Task: estimate the r2SCAN+rVV10 result for Li/Nb co-doped rocksalt GaN with 4.17% Li and 4.17% Nb on the cation sites (stress-free, Ga44Li2Nb2N48 SQS supercell, one configuration).
Answer: effective coordination of N atoms 5.9 and mean bond length around N 2.106 Å

Q: What does r2SCAN+rVV10 give for layered hexagonal GaN co-doped with 4.17 cat% Be and 4.17 cat% Sn, held flat (stress-free, Ga44Be2Sn2N48 SQS supercell, one configuration)?
A: The effective coordination of N atoms is 3.4 and the mean bond length around N is 1.921 Å.

Task: estimate the r2SCAN+rVV10 result for zinc blende AlN with In on 4.17% of the cation sites and La on 4.17% of the cation sites (stress-free, one quasi-random Al44In2La2N48 cell).
Answer: effective coordination of N atoms 3.8 and mean bond length around N 1.906 Å

Q: What does r2SCAN+rVV10 give for layered hexagonal AlN co-doped with 16.7 cat% Ca and 16.7 cat% Hf, held flat (0% biaxial strain relative to the wurtzite phase's (0001) plane, one Al32Ca8Hf8N48 SQS cell)?
A: The effective coordination of N atoms is 3.2 and the mean bond length around N is 1.902 Å.

Task: estimate the r2SCAN+rVV10 result for layered hexagonal AlN co-doped with 16.7 cat% Zn and 16.7 cat% Si, held flat (+3% biaxial strain relative to the wurtzite phase's (0001) plane, one Al32Zn8Si8N48 SQS cell).
Answer: effective coordination of N atoms 3.7 and mean bond length around N 1.867 Å

Q: What does r2SCAN+rVV10 give for zinc blende AlN with Be on 16.7% of the cation sites and Ti on 16.7% of the cation sites (stress-free, one quasi-random Al32Be8Ti8N48 cell)?
A: The effective coordination of N atoms is 4.0 and the mean bond length around N is 1.882 Å.